Calculated properties

- hexagonal Y3Ni13B2 (P6/mmm): DFT-PBE electronic DOS in a window of about ±0.4 eV centered on the Fermi energy 0.782 states/eV per atom, spin polarisation of the electronic states near the Fermi level -3.03 %, maximum local spin moment 0.052 μ_B